Calculated properties

At the PET-OMat-S (machine-learned potential) level, YAuZn$_2$Ge (I4mm) shows a bulk modulus of 85 GPa.
At the DFT-r2SCAN level, CrMn2AuN (P4/mmm) (remark: doubtful) shows a volume of 13 Å³ per atom.
At the DFT-HSE06 level, cubic AgTaO$_3$ (same cell size and shape as KTaO$_3$) (remark: doubtful) shows a mean electron mass of 0.42 electron masses.
At the PET-OMAD-S (machine-learned potential) level, Sc$_4$SbS$_2$ (Cmcm) (remark: without LO-TO splitting) shows a top optical phonon of 403 cm⁻¹.
At the TPSS level, Fe$_7$Sn (I4/mmm) shows a density of states within about 0.2 eV of the Fermi level of 0.729 states/eV per atom, a spin polarisation near the Fermi level of -43.26 % and a largest spin moment on one atom of 2.506 μB.
According to r²SCAN+rVV10, NbWSe$_4$ (Cm) has a density of states within about 0.2 eV of the Fermi level of 0.445 states/eV per atom.
At the DFT-HSE06 level, SmCsSe$_2$ (R-3m) shows a volume of 35 Å³ per atom.
According to DFT-r2SCAN, MnFeCo$_2$Ni$_6$ (P2$_1$/m) has an energy of formation of -0.1 eV per atom.
At the DFT-r2SCAN level, CoIr$_3$Ga$_4$ (Im-3m) shows a lattice constant a of 6.004 Å, a density of 14.04 g/cm³ and a mean distance to the nearest neighbour of 2.600 Å.
According to DFT-PBEsol, LaAuGa$_2$Al$_4$ (P4/mmm) has a lowest optical phonon at the zone centre (negative if imaginary) of 69.22 cm⁻¹.
According to DFT-PBEsol, MnHgTe$_2$ (R-3m) (tetrahedral magnetic structure) (remark: doubtful) has an energy relative to the parallel start of 80.58 meV per Mn atom.
At the DD-r²SCANH level, KTaF$_6$ (R-3m) shows a theoretical smallest direct gap of 12.48 eV and a median energy of the optical transitions of 18.79 eV.
According to WC, VMnIr$_2$ (P4/mmm) has a theoretical band gap of 0.0 eV.
According to DFT-r2SCAN, Ru4Cu (Immm) (+2.4% biaxial strain in the (001) plane) has a volume of 14 Å³ per atom.
According to DFT-r2SCAN, Sr$_2$Au$_{10}$AlGa (P-4m2) (-3% strain along the [001] axis, no transverse cell relaxation) has a mean distance to the nearest neighbour of 2.774 Å, a shortest distance from Au to its first shell of neighbours of 2.583 Å and a longest distance from Au to its first shell of neighbours of 3.257 Å.
At the DFT-PBEsol level, CrMo$_3$C$_2$N$_2$ (P3m1) (remark: without LO-TO splitting) shows a top optical phonon of 721 cm⁻¹.
At the DFT-r2SCAN level, Ag$_5$F$_4$I (I4/m) ((001) biaxial strain, ε = +1.5%) shows a theoretical band gap of 0.6 eV.
According to PET-MAD-S 1.6 (machine-learned potential), Sc$_2$PtCu$_2$ (I4/mmm) has a lowest optical phonon at the zone centre (negative if imaginary) of 103.2 cm⁻¹.
According to PET-OMat-S (machine-learned potential), Co$_2$Pd$_2$Ni (I4mm) has a lowest optical phonon at the zone centre (negative if imaginary) of 100.6 cm⁻¹.
At the r²SCAN0 level, C$_2$H$_{12}$F$_6$N$_6$Ti (C2/m) ((001) biaxial strain, ε = -1.2%) shows a theoretical band gap of 5.4 eV.
According to GW (G₀W₀@r²SCAN), SbNi$_2$GaO$_6$ (R3) has a theoretical smallest direct gap of 2.659 eV.
At the TM level, Co$_2$NiGa (P4/mmm) (parallel spin alignment) shows a volume of 11 Å³ per atom.
According to TASK, CB$_4$Cl$_6$O (R3m) (sheared by +3% between the [11-20] and [0001] axes) (remark: doubtful) has a mean electron mass of 5.47 electron masses.
At the DFT-r2SCAN level, PtPd2Tl (P4/mmm) (+0.8% biaxial strain in the (001) plane) shows a volume of 17 Å³ per atom.
According to DFT-r2SCAN, Ba$_4$Zr$_3$TiO$_{12}$ (P4/mmm) (under 6 GPa pressure) has a change in volume of -3.297 %.
According to DFT-r2SCAN, HfS (P6$_3$/mmc) has a density of states within about 0.2 eV of the Fermi level of 0.281 states/eV per atom, a mean Fermi velocity of 5.261 10⁵ m/s, a shear modulus (Hill average) of 98.03 GPa, a Young's modulus (Hill average) of 243.7 GPa, an elastic constant C11 of 241.9 GPa and an elastic constant C12 of 124.9 GPa.
According to SCAN+rVV10, Mn$_6$Bi$_2$P (P-62m) has a volume of 17 Å³ per atom.
At the DFT (LDA) level, C$_{14}$H$_{16}$Cl$_2$N$_2$O$_6$ (P-1) (under 1 GPa pressure) shows a theoretical smallest direct gap of 1.382 eV.
According to HSE12s, La$_3$RuSn (Pm-3m) (under 2 GPa pressure) has a volume of 31 Å³ per atom.
At the DFT-PBEsol level, Ge$_5$Si$_2$ (R3m) (under 6 GPa pressure) (remark: doubtful: the gap is so narrow that the bands may be inverted) shows a mean electron mass of 0.25 electron masses.
According to DFT-PBEsol, TiMoPd$_4$ (C2/m) has an elastic Debye temperature of 399.2 K.
At the DFT-PBEsol level, Fe3PdNi12 (P4/mmm) shows a lowest optical phonon at the zone centre (negative if imaginary) of 87.70 cm⁻¹.